Computed values

| crystal | case | method | remark | result |
|---|---|---|---|---|
| V₃S(110) [I4̄2m] contact to cadmium telluride (110) [F4̄3m] | - | r2SCAN+rVV10 with HSE06 band edges | this method failed a lab check: a barrier's change between two metals on one substrate | Φ_Bn 0.147 eV; Φ_Bp 1.14 eV |
| RbTbSe₂(101̄4) [R3̄m]/lanthanum scandate (111) [Pnma] junction | - | r2SCAN+rVV10 | - | work per unit area to separate the interface into two free surfaces 1.07 J m⁻²; minimum interfacial distance 2.23 angstrom; interface dipole barrier 1.25 eV |
| zinc metatitanate (0001) [R3̄] covered by boron nitride (0001) [P6₃/mmc], coincidence cell 3 | - | r2SCAN+rVV10 with HSE06 band edges | - | valence band offset (BN relative to ZnTiO₃) 0.356 eV; conduction band offset (BN relative to ZnTiO₃) 1.11 eV |
| P-6m2 InSe(0001) on F-43m CdS(111)B, fit 2 | - | r2SCAN+rVV10 | - | work per unit area to separate the interface into two free surfaces 0.411 J m⁻²; minimum interfacial distance 2.63 angstrom; interface dipole barrier -0.256 eV |
| calcium carbonate (101̄4)–silver(111) interface | - | r2SCAN+rVV10 with HSE06 band edges | - | Φ_Bn 3.66 eV |
| zirconium monosulfide (001) [P4/nmm] contact to 4H silicon carbide (112̄0) | - | r2SCAN+rVV10 with HSE06 band edges | this method failed a lab check: a barrier's change between two metals on one substrate | Φ_Bn 1.15 eV; Φ_Bp 1.99 eV |
| tungsten diselenide (0001) [P6₃/mmc]/zirconium silicate (100) [I4₁/amd] junction | - | r2SCAN+rVV10 | - | work per unit area to separate the interface into two free surfaces 0.385 J m⁻²; minimum interfacial distance 3.00 angstrom; interface dipole barrier -0.184 eV |
| Ta(110) on TiO2(001) (brookite structure) | - | r2SCAN+rVV10 with HSE06 band edges | - | Φ_Bn 0.406 eV |
| TbHg(110) [Pm3̄m]/praseodymium(III) oxide (110) [Ia3̄] junction | - | r2SCAN+rVV10 | this method failed a lab check: work of separation | work per unit area to separate the interface into two free surfaces 1.63 J m⁻² |
| NdGa₂(101̄2) [P6/mmm]/titanium carbide (100) [Fm3̄m] junction | - | r2SCAN+rVV10 | - | work per unit area to separate the interface into two free surfaces 2.23 J m⁻²; minimum interfacial distance 1.99 angstrom; contact potential difference (CPD) -0.453 eV |
| niobium nitride (101̄2) [P6̄m2]/HgCdTe₂(001) [P4̄m2] [zincblende (100)] junction, coincidence cell 2 | - | r2SCAN+rVV10 | - | minimum interfacial distance 2.74 angstrom; interface dipole barrier -0.352 eV |
| Fm-3m Cu(111) on P63/mmc BaAgSb(0001) | - | r2SCAN+rVV10 with HSE06 band edges | this method failed a lab check: a barrier's change between two metals on one substrate | Φ_Bn 0.823 eV; Φ_Bp -0.468 eV |
| copper(100) [Fm3̄m]/copper niobium selenide (100) [P4̄3m] junction | - | r2SCAN+rVV10 | - | minimum interfacial distance 2.44 angstrom; interface dipole barrier -0.0183 eV |
| tetragonal calcium tungsten oxide | (114) surface | r2SCAN | - | specific surface energy 0.68 J m⁻² |
| LaMg₂(100) [Fd3̄m]/iron platinum (001) [P4/mmm] junction | - | r2SCAN+rVV10 | - | work per unit area to separate the interface into two free surfaces 3.51 J m⁻²; minimum interfacial distance 2.62 angstrom; contact potential difference (CPD) -1.97 eV |
| magnesium fluoride (110) [P4₂/mnm] covered by scandium disilicate (010) [C2/m] | - | r2SCAN+rVV10 with HSE06 band edges | - | valence band offset (Sc₂Si₂O₇ relative to MgF₂) 3.27 eV; conduction band offset (Sc₂Si₂O₇ relative to MgF₂) 0.0256 eV |